Simulation summary

gaseous Mg(NEt2)(OH), name: (diethylamido)(hydroxo)magnesium | G0W0@ωB97X-D3(BJ)//ωB97X-D3(BJ) (remark: not checked against measurements) | binding energy of occupied level 14 counted down from the HOMO, degenerate levels counted once 19.0 eV | binding energy of occupied level 15 counted down from the HOMO, degenerate levels counted once 20.1 eV | binding energy of occupied level 16 counted down from the HOMO, degenerate levels counted once 22.8 eV | binding energy of occupied level 17 counted down from the HOMO, degenerate levels counted once 24.4 eV | binding energy of occupied level 18 counted down from the HOMO, degenerate levels counted once 26.9 eV | binding energy of occupied level 19 counted down from the HOMO, degenerate levels counted once 29.0 eV
gaseous SnCl3(hfac), name: trichloro(hexafluoroacetylacetonato)tin | G0W0@ωB97X-D3(BJ)//ωB97X-D3(BJ) (remark: not checked against measurements) | binding energy of occupied level 14 counted down from the HOMO, degenerate levels counted once 16.5 eV | binding energy of occupied level 15 counted down from the HOMO, degenerate levels counted once 16.6 eV | binding energy of occupied level 16 counted down from the HOMO, degenerate levels counted once 17.0 eV | binding energy of occupied level 17 counted down from the HOMO, degenerate levels counted once 17.4 eV | binding energy of occupied level 18 counted down from the HOMO, degenerate levels counted once 17.6 eV | binding energy of occupied level 19 counted down from the HOMO, degenerate levels counted once 17.9 eV
gaseous ZnMe(CH2SiMe3), name: methyl(trimethylsilylmethyl)zinc | G0W0@ωB97X-D3(BJ)//ωB97X-D3(BJ) (remark: not checked against measurements) | binding energy of occupied level 14 counted down from the HOMO, degenerate levels counted once 21.9 eV | binding energy of occupied level 15 counted down from the HOMO, degenerate levels counted once 22.9 eV
gaseous SnCl3(OPh), name: trichloro(phenoxo)tin | G0W0@ωB97X-D3(BJ)//ωB97X-D3(BJ) (remark: not checked against measurements) | binding energy of occupied level 14 counted down from the HOMO, degenerate levels counted once 17.1 eV | binding energy of occupied level 15 counted down from the HOMO, degenerate levels counted once 18.0 eV | binding energy of occupied level 16 counted down from the HOMO, degenerate levels counted once 19.9 eV | binding energy of occupied level 17 counted down from the HOMO, degenerate levels counted once 23.6 eV | binding energy of occupied level 18 counted down from the HOMO, degenerate levels counted once 25.3 eV | binding energy of occupied level 19 counted down from the HOMO, degenerate levels counted once 26.0 eV
gaseous InMeF(dmp), name: (3-dimethylaminopropyl)fluoro(methyl)indium | G0W0@ωB97X-D3(BJ)//ωB97X-D3(BJ) (remark: not checked against measurements) | binding energy of occupied level 14 counted down from the HOMO, degenerate levels counted once 17.1 eV | binding energy of occupied level 15 counted down from the HOMO, degenerate levels counted once 19.1 eV | binding energy of occupied level 16 counted down from the HOMO, degenerate levels counted once 20.6 eV | binding energy of occupied level 17 counted down from the HOMO, degenerate levels counted once 21.3 eV | binding energy of occupied level 18 counted down from the HOMO, degenerate levels counted once 22.2 eV | binding energy of occupied level 19 counted down from the HOMO, degenerate levels counted once 23.2 eV
gaseous TeMe(CF3), name: methyl(trifluoromethyl)tellurium | G0W0@ωB97X-D3(BJ)//ωB97X-D3(BJ) (remark: not checked against measurements) | binding energy of occupied level 14 counted down from the HOMO, degenerate levels counted once 40.6 eV
gaseous GaMe2(NC4H8), name: dimethyl(pyrrolidino)gallium | G0W0@ωB97X-D3(BJ)//ωB97X-D3(BJ) (remark: not checked against measurements) | binding energy of occupied level 14 counted down from the HOMO, degenerate levels counted once 18.9 eV | binding energy of occupied level 15 counted down from the HOMO, degenerate levels counted once 21.8 eV | binding energy of occupied level 16 counted down from the HOMO, degenerate levels counted once 22.9 eV | binding energy of occupied level 17 counted down from the HOMO, degenerate levels counted once 23.5 eV | binding energy of occupied level 18 counted down from the HOMO, degenerate levels counted once 25.2 eV | binding energy of occupied level 19 counted down from the HOMO, degenerate levels counted once 27.6 eV
gaseous Al(nBu)Cl2, name: butyldichloroaluminium | G0W0@ωB97X-D3(BJ)//ωB97X-D3(BJ) (remark: not checked against measurements) | binding energy of occupied level 14 counted down from the HOMO, degenerate levels counted once 24.6 eV | binding energy of occupied level 15 counted down from the HOMO, degenerate levels counted once 25.0 eV | binding energy of occupied level 16 counted down from the HOMO, degenerate levels counted once 25.6 eV
gaseous Sr(C5Me5)2, name: bis(pentamethylcyclopentadienyl)strontium | G0W0@ωB97X-D3(BJ)//ωB97X-D3(BJ) (remark: not checked against measurements) | binding energy of occupied level 14 counted down from the HOMO, degenerate levels counted once 14.9 eV | binding energy of occupied level 15 counted down from the HOMO, degenerate levels counted once 14.9 eV | binding energy of occupied level 16 counted down from the HOMO, degenerate levels counted once 16.4 eV | binding energy of occupied level 17 counted down from the HOMO, degenerate levels counted once 19.4 eV | binding energy of occupied level 18 counted down from the HOMO, degenerate levels counted once 22.3 eV | binding energy of occupied level 19 counted down from the HOMO, degenerate levels counted once 22.6 eV
gaseous BPhCl2, name: dichloro(phenyl)borane | G0W0@ωB97X-D3(BJ)//ωB97X-D3(BJ) (remark: not checked against measurements) | binding energy of occupied level 14 counted down from the HOMO, degenerate levels counted once 23.8 eV | binding energy of occupied level 15 counted down from the HOMO, degenerate levels counted once 25.2 eV | binding energy of occupied level 16 counted down from the HOMO, degenerate levels counted once 26.2 eV | binding energy of occupied level 17 counted down from the HOMO, degenerate levels counted once 26.7 eV
gaseous Sn(CH2tBu)Cl3, name: trichloro(neopentyl)tin | G0W0@ωB97X-D3(BJ)//ωB97X-D3(BJ) (remark: not checked against measurements) | binding energy of occupied level 14 counted down from the HOMO, degenerate levels counted once 16.8 eV | binding energy of occupied level 15 counted down from the HOMO, degenerate levels counted once 18.6 eV | binding energy of occupied level 16 counted down from the HOMO, degenerate levels counted once 22.8 eV | binding energy of occupied level 17 counted down from the HOMO, degenerate levels counted once 24.6 eV | binding energy of occupied level 18 counted down from the HOMO, degenerate levels counted once 25.4 eV | binding energy of occupied level 19 counted down from the HOMO, degenerate levels counted once 26.4 eV
gaseous C6H5I, name: iodobenzene | G0W0@ωB97X-D3(BJ)//ωB97X-D3(BJ) (remark: not checked against measurements) | binding energy of occupied level 14 counted down from the HOMO, degenerate levels counted once 20.1 eV | binding energy of occupied level 15 counted down from the HOMO, degenerate levels counted once 21.3 eV | binding energy of occupied level 16 counted down from the HOMO, degenerate levels counted once 24.0 eV | binding energy of occupied level 17 counted down from the HOMO, degenerate levels counted once 24.1 eV | binding energy of occupied level 18 counted down from the HOMO, degenerate levels counted once 26.9 eV